crystal  space group  system  method  remark  result
HO₂⁻ oxidation of the germanium–hydrogen bond of Ge(GeH₃)F₂-H, a cluster representing germanium, in aqueous medium  -  3 further explicit waters, etchant at 1 mol/L, multistep oxidation  ωB97M-V/SMD//B3LYP-D4  this method missed its lab check  electronic energy of the reactant complex relative to the isolated reactants -32.2 kJ mol⁻¹; electronic energy of INT (adduct) relative to infinitely separated reactants -93.7 kJ mol⁻¹; electronic energy of the product complex relative to the isolated reactants -500.6 kJ mol⁻¹
4H-SiC  P63mc  C on Si's site next to interstitial C, 4H polytype, charge -1, Cs symmetry, local vibrational mode: the 2nd highest of 2  DFT-r2SCAN  -  ¹²C→¹³C isotope shift of the harmonic frequency with both defect C atoms substituted -23.0 cm-1; Δω_harm (¹²C→¹³C, one C at 1.51 Å from defect C) -13.4 cm-1
gaseous WF2⁺  -  quartet, cation of: tungsten difluoride  ωB97X-D3(BJ)  -  charge on the W atom from Hirshfeld population analysis (HPA) 1.16 e; Hirshfeld charge on each F atom -0.08 e; Hirshfeld ρs(W) 2.98; Hirshfeld Nα − Nβ for each F atom 0.01
SiHF2 adsorbed on W(110)  -  -  rev-vdW-DF2  -  shortest interfacial F–W bond, adsorbate F to surface W 2.44 Å; shortest interfacial Si–W bond, adsorbate Si to surface W 2.50 Å; shortest interfacial H–W bond, adsorbate H to surface W 1.83 Å; maximum F-Si bond length within the adsorbate 1.70 Å; Si–H bond length in the adsorbate 1.70 Å
gas-phase protolysis Ti(N(CH3)2)4 + NH3 → Ti(N(CH3)2)3(NH2) + HN(CH3)2  -  -  PBE0-D3(BJ)//ωB97X-D3(BJ)  the same calculation in ωB97M-V missed its lab check on transition metals' reaction enthalpies  enthalpy change of the reaction at 298 K 13.6 kJ mol⁻¹
acetylacetone (enol) adsorbed on bare CoSi2(111), ending in a Si-Co-Si trilayer  -  coverage 0.91 per nm², intact  vdW-DF2  -  closest bonding distance of adsorbate O to surface Si 1.71 Å
α-cristobalite SiO2(101) with 4.9 single silanols per nm²  -  O atom (in Br2HHfO; bonded to H and Hf; donating an H bond to O) of the adsorbed product of the step O-HfBr3* + H2O → O-HfBr2(OH)* + HBr (earlier: HfBr4 binds at O-H and loses Br as HBr), coverage 0.61 per nm²  r2SCAN+rVV10  the product may have lower forms  r(O-H) 0.97 Å; r(O-Hf) 1.90 Å; r(H···O) as hydrogen-bond donor 1.92 Å; height above the topmost non-hydrogen atom of the adsorbate-free surface 1.6 Å
C  Fd-3m  As on C's site next to a vacancy of C, charge 0, spin 1/2, about C2h symmetry, nucleus: C with 4 C at 1.52 to 1.56 Å, 1.52 Å from the atom with the most spin, mean of 4 alike  PBEsol on HSE06 geometries  -  isotropic ¹³C hyperfine coupling constant -3.66 MHz; b(¹³C) (where A∥ = a + 2b) 1.82 MHz; net spin within the atom's Voronoi cell 0.010 electrons
Al(acac)I adsorbed on Al/Ni-terminated NiAl(110)  -  acac: acetylacetonate  RPBE//rev-vdW-DF2  the same calculation in rev-vdW-DF2 missed its lab check; some starts fell apart, so it may be short-lived  E_f [Al(s)/CH₄(g)/H₂O(g)/HI(g)/H₂(g) references] 3.24 eV
gaseous MnBr(CO)2  -  name: bromodicarbonylmanganese  ωB97X-D3(BJ)  -  zero-point energy 0.410 eV; lowest harmonic wavenumber ν̃_min 45 cm-1; ω_max (harmonic) 2198 cm-1
CH₃-precovered Ir(111) (7.8 CH₃ per nm²) with adsorbed SiH(CH₃)₃  -  1.03 nm² cell  rev-vdW-DF2  this method missed its lab check on clean surfaces  surface binding energy of the adsorbate, Eb (negative if bound) -0.30 eV
Ru(0001) with 1.0×10¹⁴ cm⁻² Cl adsorbed on the terrace  -  etch step *RuCl2 + *Cl → RuCl3(g) (the Ru is an adatom, and takes Cl from the terrace), 1.01 nm² cell  rev-vdW-DF2//r2SCAN+rVV10  not checked against measurements; the open-shell product is less sure; the products lie above the transition state; the saddle covers only part of the step; the saddle may be that of another motion  overall energy barrier, desorption included (largest energy rise from any state to any later state) 6.10 eV
amorphous indium gallium zinc oxide with an atomic ratio of In:Ga:Zn = 2:1:1  -  O atom (bonded to 2 In and 1 Ga; 2.65 Å from the defect) at interstitial H (charge -1; as H on metal; nearest metals Zn at 1.6 Å, In at 2.1 Å, Ga at 2.7 Å, Zn at 2.8 Å and In at 3.2 Å)  DFT-r2SCAN  such values missed their lab check; a learned potential made the glass; usually not the lowest form at this charge  C_Q(¹⁷O) 3.84 MHz; asymmetry parameter of the nuclear quadrupole interaction 0.83
amorphous Al₂O₃ surface with an OH density of 7.2 nm⁻²  -  tricarbonyl(cycloheptatriene)molybdenum adsorbed on a full inhibitor layer of acetic acid (bound by AcOH + OH* → C2H3O2* + H2O; 5.4 per nm²), less one molecule per cell,, 1.11 nm² cell  optB88-vdW//r2SCAN+rVV10  not checked against measurements; one patch of a glass that a learned potential made; the reference layer relaxed to a lower form; the slab has a lower form  adsorption energy for molecular (undissociated) adsorption, negative if favourable -1.06 eV
InAs (F-43m) at 6.25% Sc occupancy of the In site (1.1×10²¹ Sc atoms per cm³)  -  periodic array of neutral dopants, at the undoped r2SCAN+rVV10 lattice, no spin-orbit coupling  TASK on r2SCAN geometries  not checked against measurements  v_doped/v_undoped (conduction band velocity, supercell folding corrected, at the filling level for one electron per dopant) 0.88; unfolded conduction band (CB) weight at the Fermi level for an electron density equal to the dopant density 66 %; Sc contribution to the conduction band at the energy reached by filling it with one electron per dopant 17 %; CB weight on replaced host atom (undoped, at EF for n = N_dopant) 3.2 %
Ga₂NV₃  P4₁32  r2SCAN structure  LAK  a lower, magnetic state may exist  ballistic-limit conductance per cross-sectional area, current crossing the (001) plane 0.161 ×10¹⁵ S/m²; ballistic-limit conductance per cross-sectional area, current crossing the (110) plane 0.163 ×10¹⁵ S/m²; ballistic-limit conductance per cross-sectional area, current crossing the (111) plane 0.165 ×10¹⁵ S/m²
amorphous In2O3  -  O atom (neighbours In at 2.08 Å (which has 5 O), In at 2.21 Å (6 O), In at 2.27 Å (4 O), In at 2.35 Å (6 O); 3.32 Å from the defect) at an O vacancy (charge +1; the missing O was bonded to 3 In; nearest metals In at 2.0 Å, In at 2.1 Å, In at 2.5 Å, In at 3.4 Å and In at 3.7 Å)  HSE06 on r2SCAN geometries  not checked against measurements; a learned potential made the glass; this form is never the stable one in HSE06  oxygen-17 isotropic hyperfine coupling (HFC) -37.2 MHz; ¹⁷O hyperfine tensor eigenvalue closest to zero -24.1 MHz; principal value of A(¹⁷O) with the second-largest magnitude -24.3 MHz; oxygen-17 principal hyperfine parameter A of largest magnitude -63.2 MHz
reaction CH4* → CH3* + H* on Si-terminated ZrSi2(021) (axes c < a < b)  -  -  optB88-vdW//rev-vdW-DF2  not checked against measurements  ΔE_rxn (species adsorbed separately) -0.72 eV
2H-tungsten diselenide  -  B dopant on a W site (B_W)  r2SCAN+rVV10  -  Q_Bader(B), q = -2 0.79 e
substitutional Ga on the Ta site in amorphous TaN  -  mean over sites  RPBE on r2SCAN geometries  not checked against measurements; a learned potential made the glass; other atoms move most in some hops; only 2 sites gave a value; sites were chosen for an easy hop of the host's atom  hopping barrier to a neighbouring vacant Ta site 0.56 eV
InGaZnO₄ (IGZO)  P2/m  complex formed by a N dopant on an O site and a Zn vacancy defect (N_O–Vac_Zn), Ga and Zn ordered in rows, charge -2, spin 1/2, on the O site with 2 Ga and 2 Zn at a mean 2.03 Å, about Cs symmetry, nucleus: O with 1 Zn at 2.13 Å and 3 In at 2.14 Å, 2.9 Å from the atom with the most spin  DFT-HSE06  -  PAW-sphere p spin population of the atom 0.012 electrons
borosilicate glass with an atomic ratio B:Si = 4:15 (modeled as Si₃₀B₈O₇₂)  -  reaction B-O + HF → B-F + H-O of one molecule with one B-O bond, lowest found in a search over such bonds  PBE0-D3(BJ) on r2SCAN+rVV10 geometries  the same calculation in r2SCAN+rVV10 missed its lab check on reaction energies; the glass is a bond-switching model  product-state energy with the free molecule plus empty glass as the zero of energy (negative = more stable) -0.92 eV
ZrB₂ (zirconium diboride)  P6/mmm  AlB2-type structure, in shear on (10-11) along [-12-10], other stresses relaxed  DFT-r2SCAN  -  shear component of the Cauchy stress at an imposed shear strain of 1.4% 3.62 GPa; shear component of the Cauchy stress at an imposed shear strain of 3.5% 9.01 GPa; shear component of the Cauchy stress at an imposed shear strain of 7% 17.7 GPa; shear component of the Cauchy stress at an imposed shear strain of 10.5% 25.7 GPa; shear component of the Cauchy stress at an imposed shear strain of 14% 32.5 GPa; shear component of the Cauchy stress at an imposed shear strain of 17.5% 38.1 GPa
TaCl₅ on an otherwise clean Rh(111) surface  -  coverage 1.01 per nm², intact  r2SCAN+rVV10  this method missed its lab check  adsorption energy, negative when adsorption is favourable -3.58 eV